Computed values

crystal & space group & functional & remark & E$_{form}$ [eV atom⁻¹] \\
\hline
HfAl$_5$ & #65 & PET-MAD-S 1.6 (machine-learned potential) & - & -0.2 \\
MnRuPdAl & #216 & PET-OMat-S (machine-learned potential) & not the ground state & -0.5 \\
BaCd$_2$Sb & #99 & r2SCAN meta-GGA & - & -0.5 \\
Hg$_6$S$_5$Se & #12 & DFT (PBEsol) & - & -0.1 \\
NbPtCu$_4$ & #216 & HSE06 hybrid DFT & - & -0.2 \\
Mg$_3$ZnO$_4$ & #6 & DFT-LDA & doubtful: it includes the strain energy of another functional's geometry & -2.6 \\
Na2TiSe3 & Imm2 & r2SCAN meta-GGA & - & -1.2 \\
HfNb$_2$C$_2$ & #71 & MACE-MPA-0 (machine-learned potential) & - & -0.7 \\
BaSn2Te3 & C2/c & r2SCAN meta-GGA & - & -0.8 \\
ScIn$_3$O$_6$ & #187 & SevenNet-l3i5 (machine-learned potential) & - & -2.0 \\
Ag2In2Zr2TeSe5 & Pm & AM05 & doubtful: it includes the strain energy of another functional's geometry & -0.7 \\
NbCoNiAl & #216 & optB88-vdW & doubtful: it includes the strain energy of another functional's geometry & -0.4 \\
NaLi2AgHfS4 & P-42m & DFT (PBEsol) & - & -1.2 \\
ScGaAlN3 & P-3m1 & DFT-LDA & doubtful: it includes the strain energy of another functional's geometry & -1.4 \\
Zr2B & R-3m & r2SCAN meta-GGA & - & -0.5 \\
W$_4$GaC$_2$As & #187 & DFT (PBEsol) & - & 0.1 \\
TaMoSi$_2$ & #25 & HSE06 hybrid DFT & doubtful: it includes the strain energy of another functional's geometry & -0.3 \\
Hf$_3$TaCN$_3$ & #25 & r2SCAN meta-GGA & - & -1.6 \\
Ti$_2$NbFe$_2$Pd & #139 & DFT (PBEsol) & - & -0.4 \\
Hf$_2$WPd & #123 & DFT (PBEsol) & - & -0.4 \\
ScPdAs & #216 & DFT (PBEsol) & - & -1.1 \\
In$_3$GaN$_2$As$_2$ & #38 & PET-OMAD-S (machine-learned potential) & - & 0.0 \\
In$_4$SOTe$_4$ & #44 & r2SCAN meta-GGA & - & -0.5 \\
NiPt$_3$ & #47 & DFT (PBEsol) & - & 0.0 \\